Task: estimate the r2SCAN meta-GGA result for a Ga atom (with a share of the trapped electrons; neighbours O at 1.90, 1.95 and 1.95 Å; nearest metal In at 2.92 Å; 1.5 Å from the defect) at an O vacancy (charge 0; the missing O was bonded to 1 In, 1 Ga and 2 Zn; nearest metals Ga at 1.5 Å, In at 1.9 Å, Zn at 2.2 Å, Zn at 2.5 Å and In at 3.5 Å) in amorphous InGaZnO4 (cooled at 270 K/ps) (remark: not checked against measurements; a learned potential made the glass; with the core hole its sign may differ).
Answer: initial-state contribution to the Ga 1s binding energy shift from the average over Ga atoms in the defect-free film 0.32 eV and ΔEB(Ga 1s, initial state) with respect to the same site in the defect-free cell 0.14 eV

Task: estimate the ωB97M-V/SMD//B3LYP-D4 with no outer waters result for CeF6²⁻ (aq) (singlet state, octahedral geometry).
Answer: Ce IAO atomic charge 1.33 e and mean IAO charge of the coordinated fluorine atoms -0.55 e

Task: estimate the PBE0-D3(BJ)/SMD//B3LYP-D4 result for the aqueous cleavage of the Si-C bond of Si(OH)2F-CH3 (a cluster model of a low-k organosilicate) by F⁻ (3 further explicit waters, etchant at 1 mol/L, associative path) (remark: this method missed its lab check).
Answer: Gibbs free energy of activation ΔG‡ at 25 °C for the greatest climb from the reactants or any previously reached minimum 169.2 kJ/mol and log10(k_Eyring/s⁻¹) per bond at 25 °C with 1 mol/L etchant -16.8

Task: estimate the harmonic transition-state theory on rev-vdW-DF2 result for the reaction NH3* + F* → NH2* + HF* on Al-terminated γ-TiAl(110) (remark: this method missed its lab check on barriers; a lower minimum lies just before the saddle).
Answer: base-10 logarithm of the per-site forward rate constant in s⁻¹ at 200 °C and unit coverages -3.0, base-10 logarithm of the per-site forward rate constant in s⁻¹ at 300 °C and unit coverages -0.3 and base-10 logarithm of the per-site forward rate constant in s⁻¹ at 400 °C and unit coverages 1.6

Task: estimate the optB88-vdW//rev-vdW-DF2 result for the splitting of adsorbed Ta(CH3)3Cl into adsorbed Ta(CH3)3 and one chlorine adatom on the nitrogen-terminated (10-11) plane of epsilon-phase TaN (remark: this method puts whole depositions too far uphill).
Answer: ΔEr (each adsorbed species calculated separately) -0.52 eV

Q: What does PBEsol ΔSCF on r²SCAN+rVV10 geometries give for an Al atom (bonded to 3 C, and to 2 Ru and Al of the surface) of intact adsorbed AlMe3 on bare RuAl(110) (coverage 1.00 per nm²) (remark: its lab check passed, but had no case like this)?
A: The XPS chemical shift of Al 2p3/2 from the substrate component is 1.05 eV.

Task: estimate the r²SCAN+rVV10 result for a C atom (in CF; bonded to F, and to 3 Al of the surface) of reacted CF2 (split into CF (on Al) and F (on Al)) on bare Al(111) (coverage 0.91 per nm²) (remark: other products may be lower).
Answer: length of the C–F bond 1.38 Å, minimum C–Al bond distance to the substrate 2.01 Å, maximum bond length r_max(C–Al_surf) 2.02 Å and height z (z = 0 at the top heavy atom of the adsorbate-free surface) 1.2 Å

Task: estimate the transition-state theory on rev-vdW-DF2//r²SCAN+rVV10 result for the reaction O-H* + SiH2(NEt2)2 → O-SiH2(NEt2)* + HNEt2 (SiH2(NEt2)2 = bis(diethylamino)silane) at a full inhibitor layer of (dimethylamino)trimethylsilane (bound by SiMe3(NMe2) + H* → SiC3H9* + C2H7N; 2.8 per nm²), less one molecule per cell, on a-SiO2 (4.1 OH/nm²) (at a gas pressure of 10 Pa, in a 1.45 nm² simulation cell) (remark: not checked against measurements; one patch of a glass that a learned potential made; the slab has a lower form; with estimated vibrations).
Answer: log10 of the net rate per site in s⁻¹ at 150 °C, ignoring competing reactions -3.2, log10 of the net rate per site in s⁻¹ at 250 °C, ignoring competing reactions -3.3 and log10 of the net rate per site in s⁻¹ at 350 °C, ignoring competing reactions -3.3

Q: What does r²SCAN ΔSCF on r²SCAN+rVV10 geometries give for an F atom (bonded to Mo, and to Hf of the surface) of intact adsorbed MoF6 on a-HfO2 (6.7 OH/nm²) (at a coverage of 0.84/nm²) (remark: not checked against measurements; one small patch, and a learned potential made the glass; partly dissociated, with a bond stretched by over 18%; a bond of the surface opens)?
A: The F 1s core-electron binding energy shift (ΔCEBE) relative to F bound to Mo in an isolated MoF6 molecule is -4.04 eV, the initial-state contribution to the fluorine 1s chemical shift from fluorine bonded to molybdenum in MoF6 vapour is -2.97 eV and the final-state effect on the F 1s core-electron binding energy shift from F bonded to Mo in gaseous MoF6 is -1.07 eV.

Task: estimate the LAK ΔSCF on r²SCAN geometries result for an O atom (neighbours In at 2.12 Å (which has 6 O), In at 2.19 Å (5 O), In at 2.20 Å (6 O), In at 2.25 Å (6 O)) in amorphous In-Ga-Zn-O (In:Ga:Zn = 3:1:1) (pristine structure from quench run 3) (remark: not checked against measurements; a learned potential made the glass).
Answer: oxygen 1s core-level binding energy minus its mean value in the film without defects -0.02 eV

Task: estimate the optB88-vdW//rev-vdW-DF2 result for the dissociation of adsorbed OH into adsorbed H and O on Cu(111) (remark: the same calculation in rev-vdW-DF2 missed its lab check).
Answer: activation energy (Ea) relative to the adsorbed reactant state 1.68 eV

Q: What does rev-vdW-DF2 give for cyclo[CH(SiH2)CHCHCHCH](ads) → cyclo[CH(SiH)CHCHCHCH](ads) + H(ads) over Si-terminated NiSi2 (111) (remark: not checked against measurements)?
A: The ΔEr (each adsorbed species calculated separately) is 0.07 eV.

Task: estimate the r²SCAN+rVV10//rev-vdW-DF2 result for Zn(C2H5)(hfac)* → Zn(C2H5)* + hfac* on the Ru(0001) surface (hfac: hexafluoroacetylacetonate) (remark: this method puts whole depositions too far uphill).
Answer: ΔEr (each adsorbed species calculated separately) 0.08 eV

Q: What does HISS give for Al on Si's site next to a vacancy of Si in diamond cubic Si in Fd-3m (net spin 0 μB at charge +1 and 1 μB at charge 0) (remark: such values missed their lab check)?
A: The emission bandwidth at 0 K for electron capture by a center of charge +1 is 0.10 eV and the photoluminescence linewidth at 0 K for recombination of a valence-band hole with the defect in charge state 0 is 0.10 eV.

Q: What does rev-vdW-DF2 give for BCl2/Mo(111)?
A: The closest Cl(ads)–Mo(surf) contact is 2.56 Å, the closest B(ads)–Mo(surf) contact is 2.15 Å and the longest intra-adsorbate Cl-B bond length is 1.90 Å.

Q: What does B2GP-PLYP-D3(BJ)//ωB97X-D3(BJ) give for the gas-phase electron-impact dissociative ionization e + WF3Cl3 → WF2Cl3⁺ + F + 2e (remark: not checked against measurements)?
A: The thermochemical threshold at 0 K is 12.67 eV.